Computed values

Within LDA on r2SCAN+rVV10 geometries, an antipolar o-Hf$_{0.5}$Zr$_{0.5}$O$_2$ (100) film (Pbca, freestanding, 6 cation layers thick) (indexed on a 10.0 × 5.2 × 5.1 Å cell, Hf and Zr in alternate planes, with 2 × (O added as a peroxide) on each face per 27 Å² cell) (remark: not checked against measurements; the bare film is only metastable) is found to have a reaction energy per O added to the bare film as a peroxide from O$_2$ (negative if favourable) of -0.231 eV.